| Compound | Symmetry | Method | Remark | E_f [eV atom⁻¹] |
|---|---|---|---|---|
| Mn4GaAlP4 | C2/m, monoclinic | r2SCAN meta-GGA | doubtful: it includes the strain energy of another functional's geometry | -0.06 |
| Ba3Sc2O6 | I4/mmm | DFT (PBEsol) | - | -3.13 |
| Hf3NbN4 | R-3m, rhombohedral | PET-OMat-S (machine-learned potential) | - | -1.61 |
| TlBiSSe | C2/m, monoclinic | r2SCAN meta-GGA | doubtful: it includes the strain energy of another functional's geometry | -0.50 |
| RuNbO4 | Cmmm | AM05 | doubtful: it includes the strain energy of another functional's geometry | -1.96 |
| CdLu2S4 | Fd-3m, cubic | DFT (PBE) | doubtful: it includes the strain energy of another functional's geometry | -1.66 |
| W3MoS6Se2 | P3m1, trigonal | r2SCAN meta-GGA | doubtful: it includes the strain energy of another functional's geometry | -0.83 |
| Fe2Pt3Pd3 | P-4m2, tetragonal | DFT (PBE) | - | -0.15 |